Computed values

Cu₂AgAu (Pmmm) / PET-OMat-S (machine-learned potential) / shear modulus (Hill average) 31.95 GPa / Young's modulus (Hill average) 88.22 GPa / Poisson's ratio (Hill average) 0.381 / longitudinal speed of sound in a polycrystal 3.703 km/s / transverse speed of sound in a polycrystal 1.627 km/s / elastic Debye temperature 222.4 K
Pt₄HfS₄Se₆ (C2/m), neutral sulfur vacancy (V_S) (next to 2 Hf and 1 Pt), 30-site supercell / r²SCAN+D3(BJ) / mean outward shift of the defect site's first shell of neighbours -0.023 Å / largest shift of a host atom 0.319 Å
Ca5Ge3H (I4/mcm), neutral H interstitial, 36-atom cell / DFT (r2SCAN) / density of states within about 0.4 eV of the Fermi level 0.434 states/eV per atom
Ga₅InAs₃Sb₃ (Pmm2), neutral antisite arsenic on the antimony sublattice (As_Sb) (site 1 of 3), 24 atoms per supercell, pure elements as reference / DFT-LDA (remark: doubtful: it includes the strain energy of another functional's geometry) / defect formation energy -0.31 eV